- amorphous-phase Al2O3, one Kr atom, at one cell's lowest site, centred 2.33 Å from the nearest atom of the undisturbed glass, closest contact Kr to Al 2.75 Å, at rest: r2SCAN+rVV10 (remark: a learned potential made the glass) q_Bader(Kr) -0.03 e, largest shift in position of a host atom 0.45 Å, strain energy stored in the glass 0.43 eV
- amorphous AlN, one Kr atom, at one cell's bottleneck, centred 0.98 Å from the nearest atom of the undisturbed glass, closest contact Kr to Al 2.46 Å, at the transition state: r2SCAN+rVV10 (remark: a learned potential made the glass; bonds of the glass change; a lower path may be missing) q_Bader(Kr) -0.16 e, largest shift in position of a host atom 2.03 Å, strain energy stored in the glass 6.39 eV
- a-SiC:H (42 at.% H, Si40C44H60), one Kr atom, at one cell's lowest site, centred 2.23 Å from the nearest atom of the undisturbed glass, closest contact Kr to H 2.48 Å, at rest: r2SCAN+rVV10 (remark: the glass is a bond-switching model) q_Bader(Kr) 0.00 e, largest shift in position of a host atom 0.25 Å, strain energy stored in the glass 0.11 eV
- amorphous SiBCN containing 8 atomic percent hydrogen (modeled as Si28B24N54C8H10), one Kr atom, at one cell's bottleneck, in a ring of 8 Si, 3 B and 11 N atoms, centred 1.94 Å from the nearest atom of the undisturbed glass, closest contact Kr to H 2.37 Å, at the transition state: r2SCAN+rVV10 (remark: the glass is a bond-switching model) q_Bader(Kr) 0.00 e, largest shift in position of a host atom 0.75 Å, strain energy stored in the glass 0.79 eV
- sp²-hybridized amorphous BN, one Kr atom, at one cell's lowest site, centred 3.19 Å from the nearest atom of the undisturbed glass, closest contact Kr to B 3.19 Å, at rest: r2SCAN+rVV10 (remark: the glass is a bond-switching model) q_Bader(Kr) 0.00 e, largest shift in position of a host atom 0.03 Å, strain energy stored in the glass 0.00 eV
- amorphous-phase Si2N2O, one Kr atom, at one cell's lowest site, centred 3.21 Å from the nearest atom of the undisturbed glass, closest contact Kr to O 3.26 Å, at rest: r2SCAN+rVV10 (remark: a learned potential made the glass) q_Bader(Kr) 0.00 e, largest shift in position of a host atom 0.05 Å, strain energy stored in the glass 0.01 eV
- amorphous-phase HfO2, one Kr atom, at one cell's lowest site, centred 1.94 Å from the nearest atom of the undisturbed glass, closest contact Kr to O 2.70 Å, at rest: r2SCAN+rVV10 (remark: a learned potential made the glass; bonds of the glass change) q_Bader(Kr) 0.01 e, largest shift in position of a host atom 1.14 Å, strain energy stored in the glass 1.16 eV, residual deformation energy of the host after guest removal 0.17 eV
- Si44N62H26 supercell representing amorphous SiN:H with 20 at% H, one Kr atom, at one cell's bottleneck, in a ring of 9 Si and 9 N atoms, centred 1.71 Å from the nearest atom of the undisturbed glass, closest contact Kr to H 2.30 Å, at the transition state: r2SCAN+rVV10 (remark: the glass is a bond-switching model) q_Bader(Kr) 0.00 e, largest shift in position of a host atom 0.90 Å, strain energy stored in the glass 0.92 eV
- low-density amorphous SiO2, one Kr atom, at one cell's bottleneck, in a ring of 9 Si and 9 O atoms, centred 2.58 Å from the nearest atom of the undisturbed glass, closest contact Kr to O 2.88 Å, at the transition state: r2SCAN+rVV10 (remark: the glass is a bond-switching model) q_Bader(Kr) 0.02 e, largest shift in position of a host atom 0.32 Å, strain energy stored in the glass 0.17 eV